We ran LAK on r2SCAN geometries on an In atom (neighbours O at 2.02, 2.08, 2.12 and 2.15 Å; nearest metal Zn at 3.28 Å; 6.05 Å from the defect) at an O vacancy (charge +1; the missing O was bonded to 1 In, 1 Ga and 1 Zn; nearest metals In at 1.8 Å, Zn at 2.1 Å, Ga at 2.8 Å, In at 3.0 Å and Ga at 3.3 Å) in low-density a-InGaZnO4 model with ρ = 5.24 g·cm⁻³ (remark: a learned potential made the glass; this form is never the stable one in HSE06) and found that its s-like net spin within the atom's PAW radius is 0.001 electrons, its l = 1 projected spin population in the atom's PAW augmentation sphere is 0.000 electrons and its on-site d spin population (PAW sphere) is 0.000 electrons.